r2SCAN run on Zr4TaN4 [I4/m] finished: mean atomic volume = 12.9 A^3/atom
r²SCAN+rVV10 run on NiAs-type TiSb, (11-23) slab finished: electron work function = 4.36 eV
DD-r²SCANH with spin-orbit coupling run on Cu2InAlSe3S [P1] finished: theoretical energy band gap = 1.61 eV
r2SCAN run on Li2TeO4 [#91], (100) slab finished: ionisation energy = 6.65 eV
r²SCAN+rVV10 run on Ga4Sb3As [#160] finished: mass per unit volume = 5.54 g cm⁻³, energy relative to competing phases = 27 meV per atom, cohesive energy Ec = 3.18 eV/atom, Fermi-level density of states = 0.01 per eV per atom
HSE06+D3 run on Pb2Bi2Te4S [#164] finished: theoretical energy band gap = 0.72 eV
r2SCAN run on FeCo8 [I4/mmm] finished: mean atomic volume = 10.9 A^3/atom
r2SCAN run on LaHfRh [#139] finished: formation energy from the elements = -0.56 eV/atom
r²SCAN+rVV10, for the best-conducting or the mean polarisation run on HoNi2Ge2 [#139] (remark: above a zero of ε1 at 2.02 eV that is too damped to count) finished: lowest plasmon energy (best-conducting or mean polarization) = 16.48 eV
r²SCAN+U run on K2Cu9CdV6O26 [#6] finished: bulk modulus B0 = 97 GPa
HSE06+D3 run on BaZnCl4 [#52] finished: magnetic moment per atom = 0.00 μ_B/atom
r2SCAN run on SrMg4Sn2 [P42/mnm] finished: mean atomic volume = 26.3 A^3/atom